Simulation summary

Crystal; Symmetry; Functional; Remark; Intrinsic resistivity at 300 K [μΩ·cm]; measured
AuHf4GeN2; P-6m2, No. 187; r2SCAN; -; 42.5; -
Ta2WReP4; P-6m2; PBEsol; -; 24.5; -
VSi2; Fddd, No. 70; r2SCAN; -; 25.5; VSi2 (hexagonal, P6222): resistivity = 66 μΩ cm
AlGa2Zr; I-4m2, No. 119; r2SCAN; -; 12.9; -
Sn2Cu2PdAg3; Amm2, No. 38; PBEsol; -; 14.6; -
Ni3W; P6_3/mmc, No. 194; PBEsol; -; 35.4; -
Pd2ZrP2; P-3m1, No. 164; r2SCAN; -; 23.9; -
Ga2NP; R3m, No. 160; PBEsol; doubtful; 55.6; -
MgHf2C; P63/mmc; r2SCAN; -; 19.8; -
Nb4Ti2Mo3; P-3m1; r2SCAN; -; 41.9; -
Ag3Pd; Pm-3m, No. 221; PBEsol; -; 2.0; -
Ti2ScB4; Immm, No. 71; PBEsol; -; 15.0; -
NbWPt2; Pmmm; r2SCAN; -; 21.7; -
RhAlCu6; P4/mmm; PBEsol; -; 6.5; -
NbHfSi2As2; P4mm, No. 99; PBEsol; -; 19.6; -
ZrHfGe2; R-3m, No. 166; PBEsol; -; 32.1; -